PtCoSi4 (R-3m) was studied in SevenNet-l3i5 (machine-learned potential), where its Voigt–Reuss–Hill shear modulus equals 29.76 GPa, its Young's modulus (Voigt–Reuss–Hill average) equals 83.84 GPa, its C<sub>11</sub> equals 192.5 GPa, its C<sub>12</sub> equals 123.3 GPa, its C<sub>13</sub> equals 134.7 GPa and its C<sub>33</sub> equals 210.9 GPa.

Within GGA-PBE, gamma-HMnO<sub>2</sub> (+0.75% shear strain between [100] and [010]) (remark: doubtful: the k-points may have missed a band edge, or a crossing of bands) is found to have a calculated E<sub>g</sub> of 0.94 eV.

Within r²SCAN, ZnSe is found to have a Poisson's ratio (Hill) of 0.297, an aggregate compressional wave velocity V<sub>P</sub> of 4.487 km/s, a polycrystalline shear wave velocity of 2.410 km/s and a Debye temperature derived from elastic moduli of 283.3 K. Experiment gives it a Poisson's ratio of 0.29, a longitudinal speed of sound of 4.58 km/s, a transverse speed of sound of 2.46 km/s and a Debye temperature of 270 K (calorimetric, T to 0 limit, from fit to heat capacity data).

Mg<sub>2</sub>Cu<sub>3</sub>Zn (No. 166) was studied in r²SCAN (remark: doubtful: it includes the strain energy of another functional's geometry), where its ΔE<sub>f</sub> equals -0.17 eV/atom.

Within PET-OMat-S (machine-learned potential), Al<sub>3</sub>NP<sub>2</sub> (No. 156) (on the lattice of Ga3NP2) is found to have a C<sub>44</sub> of 43.15 GPa, a Poisson's ratio (Hill) of 0.281, an aggregate compressional wave velocity V<sub>P</sub> of 7.590 km/s, a polycrystalline shear wave velocity of 4.192 km/s and a Debye temperature derived from elastic moduli of 533.1 K.

CsNa<sub>2</sub>CoF<sub>5</sub> (No. 127) was studied in r²SCAN, where its largest local magnetic moment (spin contribution) equals 2.700 Bohr magnetons.

HfSiC2 (P63mc) (P3m1 order with 50% unlike pairs) was studied in GGA-PBEsol, where its ΔE relative to the P3m1 ordered structure (25% unlike pairs) equals 61.68 meV atom⁻¹.

ordered In<sub>0.75</sub>Al<sub>0.25</sub>N (No. 160) (on the lattice of In3GaN4) was studied in CHGNet 0.3.0 (machine-learned potential), where its C<sub>44</sub> equals 18.67 GPa, its Poisson's ratio (Hill) equals 0.393, its aggregate compressional wave velocity V<sub>P</sub> equals 5.047 km/s, its polycrystalline shear wave velocity equals 2.122 km/s and its Debye temperature derived from elastic moduli equals 289.7 K.

Within MACE-MPA-0 (machine-learned potential), Li<sub>2</sub>PbNb<sub>2</sub>O<sub>7</sub> (No. 139) (remark: without LO-TO splitting) is found to have a highest-frequency Γ mode without LO–TO splitting of 762 1/cm.

Within GGA-PBE, ZrGe<sub>3</sub>O<sub>8</sub> (No. 47) is found to have a volume per atom of 10.7 A^3/atom.

HfZr2SiO8 (Pmmm) was studied in RPBE, where its conduction-band effective mass equals 0.56 m0.

Within GGA-PBE, NiAuSn<sub>8</sub> (No. 21) (+3% biaxial strain in the (001) plane) is found to have a calculated E<sub>g</sub> of 0.00 eV.